DFT results

We ran r2SCAN shifted to the HSE06 gap on monoclinic Be2V2O7 in #15 and found that its refractive index at 589 nm (at 3° from c) is 2.07, its refractive index at 589 nm (along b) is 2.08 and its refractive index at 589 nm (nearly perpendicular to the bc plane) is 2.13.

When Ag2BeBr4 in I-42m is calculated with r2SCAN+rVV10 shifted to the HSE06 gap, the refractive index at 589 nm (across c) is 1.93 and the refractive index at 589 nm (along c) is 1.95.

When tetragonal SrCdPF in #129 is calculated with r2SCAN shifted to the HSE06 gap, the refractive index at 589 nm (across c) is 3.17 and the refractive index at 589 nm (along c) is 2.77.

When trigonal KNbMoO6 in #143 is calculated with r2SCAN shifted to the HSE06 gap, the refractive index at 589 nm (across c) is 2.16 and the refractive index at 589 nm (along c) is 1.85.

We ran r2SCAN+rVV10 shifted to the HSE06 gap on tetragonal Mg2PoSe in #122 and found that its refractive index at 589 nm (across c) is 2.51 and its refractive index at 589 nm (along c) is 2.54.

We ran r2SCAN shifted to the HSE06 gap on monoclinic NaSbS2 in C2/c and found that its refractive index at 589 nm (along b) is 2.84, its refractive index at 589 nm (nearly perpendicular to the bc plane) is 3.08 and its refractive index at 589 nm (at 6° from c) is 3.45.

When Sr3TeO4I2 in Amm2 is calculated with r2SCAN shifted to the HSE06 gap + SOC, the refractive index at 589 nm (along a) is 2.05, the refractive index at 589 nm (along b) is 2.05 and the refractive index at 589 nm (along c) is 1.94.

When trigonal K3PbMg2Cl9 in #164 is calculated with r2SCAN+rVV10 shifted to the HSE06 gap, the refractive index at 589 nm (across c) is 1.74 and the refractive index at 589 nm (along c) is 1.78.